DFT results

hybrid DFT (HSE06) predicts that Y8As3Te4S (space group R-3m) has a bulk modulus of 73 GPa.
hybrid DFT (HSE06) predicts that Sc3AsSeS (space group Imm2) has a bulk modulus of 95 GPa.
DFT (PBEsol) gives trigonal InB<sub>3</sub>N<sub>4</sub> (space group P3m1) a bulk modulus of 263 GPa.
DFT (PBEsol) gives tetragonal Nb<sub>3</sub>Se<sub>12</sub>I (space group P4/mnc) a bulk modulus of 22 GPa.
PET-OMat-S (machine-learned potential) predicts that monoclinic ordered Hf<sub>0.75</sub>Zr<sub>0.25</sub>IrNi (space group Cm) has a bulk modulus of 196 GPa.
DFT (r2SCAN) predicts that orthorhombic Cu<sub>2</sub>HgGeS<sub>2</sub>Te<sub>2</sub> (space group Fmm2) has a bulk modulus of 58 GPa.
EAM (force field) gives monoclinic PtPd<sub>5</sub> (space group C2/m) a bulk modulus of 208 GPa.
DFT (r2SCAN) predicts that monoclinic ordered Ga<sub>2</sub>Se<sub>1.5</sub>S<sub>0.5</sub>Te (space group Cm) has a bulk modulus of 27 GPa.
PET-MAD-S 1.6 (machine-learned potential) predicts that tetragonal Mg<sub>2</sub>Y<sub>3</sub> (space group P4/mmm) has a bulk modulus of 39 GPa.
DFT (PBEsol) gives orthorhombic MgSi<sub>2</sub>O<sub>5</sub> (space group Cmcm) a bulk modulus of 173 GPa.
DFT (PBEsol) gives trigonal Ca<sub>2</sub>Ag<sub>6</sub>Zn (space group P-3m1) a bulk modulus of 74 GPa.
DFT (PBEsol) predicts that tetragonal Fe<sub>3</sub>Ni<sub>4</sub>Ga (space group I4/mmm) has a bulk modulus of 202 GPa.
PET-OMAD-S (machine-learned potential) gives orthorhombic Sc<sub>3</sub>Cu<sub>2</sub>Ga<sub>9</sub> (space group Immm) a bulk modulus of 87 GPa.
PET-OMat-S (machine-learned potential) gives orthorhombic Ba<sub>2</sub>PtSi (space group Amm2) a bulk modulus of 38 GPa.
MACE-MPA-0 (machine-learned potential) gives CsCO3 (space group R-3c) (remark: doubtful: it relaxed to a cell whose proportions differ from the given one's by over 8%) a bulk modulus of 20 GPa.
DFT (r2SCAN) predicts that tetragonal ordered LaRuSn<sub>0.25</sub>Ge<sub>0.25</sub>Si<sub>0.5</sub> (space group I4mm) has a bulk modulus of 71 GPa.